Computed values

Formula; Case; Method; Remark; Transition level above valence band of Si0.75Ge0.25 (+1/0) [eV]
near-interface V_Ge in a SiO2/Si0.75Ge0.25(001) stack (Si0.75Ge0.25 strained to the Si lattice); 7.7 Å from interface 1 on the Si0.75Ge0.25 side, at a site with 1 Ge and 3 Si nearest neighbours; TASK; "one site in one model; one charge is only metastable; the same calculation in HSE06 missed its lab check"; -0.20